GGA-PBEsol predicts that ScHfTi2N5 [Cm] has a density of 6.33 g/cm³.
r²SCAN+rVV10 gives V2O2F [I4/mmm] a volume of 10.4 Å³ per atom.
r²SCAN predicts that RbK2Pd2Au5 [Cmmm] has a density of 8.63 g/cm³, a cohesive energy of 3.01 eV/atom and a states at Fermi level of 0.23 per eV per atom.
GGA-PBEsol gives Ti3AuN [Cmcm] a volume of 13.8 Å³ per atom.